According to r2SCAN+rVV10//rev-vdW-DF2, Al(C2H5)2Cl* dissociation into Al(C2H5)Cl* and C2H5* on the Al/Ni-terminated NiAl(110) surface (remark: the same calculation in rev-vdW-DF2 missed its lab check) has a transition-state energy relative to the adsorbed reactant of 0.24 eV and an Ea,app (from the gas-phase reactant) of -1.22 eV.

At the r2SCAN on r2SCAN+rVV10 geometries level, an O atom (in CH2O; bonded to C, and to 2 Hf of the surface) of reacted HCHO (turned into CH3O2 (with OH from the slab, on Hf)) on amorphous HfO2 with 6.7 OH groups/nm² (coverage 0.84 per nm²) (remark: one small patch, and a learned potential made the glass; other products may be lower) shows a ground-state partial charge on O from Bader analysis of -1.26 e, a final-state partial charge on O from Bader analysis, including the charge of the core hole of -0.74 e and a ΔN_Bader of the adsorbate (core-hole state minus ground state, overestimates charge transfer) of 0.37.

At the B3LYP-D4/C-PCM level, the fourth transition state in the aqueous cleavage of the Zr-O bond of Zr(OH)3-OZr(OH)3 (a cluster model of ZrO2) by H2O2 (keeping its O-O bond) (3 further explicit waters, etchant at 1 mol/L, a path on which the metal first binds the new group; at this point: Zr-O breaks) shows a d(Zr–O) for the bond to the leaving group of 3.339 Å and an imaginary frequency (absolute value) of 70 cm^-1.

According to RPBE//rev-vdW-DF2, Ta(HI)NI2* dissociation into TaNI2* + HI* on the nitrogen-terminated (10-11) surface of ε-TaN (remark: this method puts whole depositions too far uphill) has a reaction energy relative to isolated adsorbed species, without coadsorbate interactions of -0.55 eV.

At the DFT-r2SCAN level, antipolar orthorhombic Pbca HfO2 with a germanium cation fraction of 18.8% (stress-free, one quasi-random Hf26Ge6O64 cell) (remark: not checked against measurements; the monoclinic phase is strongly distorted) shows a ΔE vs. monoclinic (P2_1/c) of 129.0 meV per formula unit.

At the r2SCAN with HSE06 band edges + a polaron self-interaction correction level, a F atom occupying an O lattice site (F_O) in rutile titanium dioxide (in the growth that favours it most, with chemical potentials relative to the elements of -4.1 eV for F and -3.71 eV for O) (remark: not checked against measurements) shows a formation energy (charge 0, Fermi level at VBM) of 0.12 eV.

According to RPBE//rev-vdW-DF2, the dissociation of Co(CH3NC(CH2)NCH3)* into Co* and CH3NC(CH2)NCH3* on Si-terminated CoSi2(111) (remark: no saddle was found on the path) has an energy barrier of the proposed pathway from the adsorbed reactant of 0.10 eV.

At the DFT-HSE06 level, an O atom (bonded to 2 Si at 1.62 to 1.63 Å with an angle of 114°; 1.9 Å into the amorphous SiO2 from the SiO2/Al2O3 interface nearest the channel's upper face) in a stack of Al2O3/SiO2 gate stack on Si(001) (remark: one small model of the interface) shows a ground-state intrinsic atomic orbital (IAO) charge on the oxygen atom of -0.91 e.